Calculated properties

r2SCAN run on AlIr2MgLa2 in Ibam finished: elastic constant (C11) = 112 GPa, elastic constant (C12) = 62.5 GPa, elastic constant (C13) = 89.5 GPa, elastic constant (C22) = 89.8 GPa, elastic constant (C23) = 66.4 GPa, elastic constant (C33) = 109 GPa
r²SCAN+rVV10 run on C16H14O10 in P-1 finished: elastic constant (C11) = 29.3 GPa, elastic constant (C12) = 17.4 GPa, elastic constant (C13) = 21.9 GPa, elastic constant (C22) = 18.1 GPa, elastic constant (C23) = 12.2 GPa, elastic constant (C33) = 82.8 GPa
r²SCAN+U run on WTiZn2O6 in R3 finished: elastic constant (C11) = 324 GPa, elastic constant (C12) = 189 GPa, elastic constant (C13) = 158 GPa, elastic constant (C33) = 286 GPa, elastic constant (C44) = 10.3 GPa, elastic constant (C14) = 3.0 GPa
r2SCAN run on Fe7Y3B2 in R-3m finished: elastic constant (C11) = 212 GPa, elastic constant (C12) = 57.0 GPa, elastic constant (C13) = 72.3 GPa, elastic constant (C33) = 241 GPa, elastic constant (C44) = 73.7 GPa, elastic constant (C14) = 3.4 GPa
r2SCAN run on Ga5In3O12 in Ia-3d finished: elastic constant (C11) = 258 GPa, elastic constant (C12) = 124 GPa, elastic constant (C44) = 80.0 GPa
r2SCAN run on Zr2RhIn in P4/mmm finished: elastic constant (C11) = 192 GPa, elastic constant (C12) = 89.2 GPa, elastic constant (C13) = 89.8 GPa, elastic constant (C33) = 168 GPa, elastic constant (C44) = 55.1 GPa, elastic constant (C66) = 42.2 GPa
r2SCAN run on ScCaAsO in Pmma (remark: elastically unstable) finished: elastic constant (C44) = -10.5 GPa, elastic constant (C55) = 34.9 GPa, elastic constant (C66) = 45.8 GPa
r²SCAN+rVV10 run on Ni2In-type Rb2S in P63/mmc finished: elastic constant (C11) = 42.5 GPa, elastic constant (C12) = 30.3 GPa, elastic constant (C13) = 8.5 GPa, elastic constant (C33) = 30.3 GPa, elastic constant (C44) = 13.4 GPa
r2SCAN run on BaAgSe2O8 in P-1 finished: elastic constant (C24) = 3.7 GPa, elastic constant (C25) = -3.3 GPa, elastic constant (C26) = 0.7 GPa, elastic constant (C34) = -12.0 GPa, elastic constant (C35) = -2.4 GPa, elastic constant (C36) = 0.9 GPa
r2SCAN run on Th3Pt4 in R-3 finished: elastic constant (C15) = -5.2 GPa
r²SCAN+rVV10 run on BaLu2Se4 in Pnma finished: elastic constant (C11) = 101 GPa, elastic constant (C12) = 31.8 GPa, elastic constant (C13) = 38.2 GPa, elastic constant (C22) = 109 GPa, elastic constant (C23) = 43.8 GPa, elastic constant (C33) = 107 GPa
r2SCAN run on Mn4As6S3 in R3m finished: elastic constant (C11) = 87.0 GPa, elastic constant (C12) = 39.1 GPa, elastic constant (C13) = 26.6 GPa, elastic constant (C33) = 89.5 GPa, elastic constant (C44) = 29.2 GPa, elastic constant (C14) = 5.6 GPa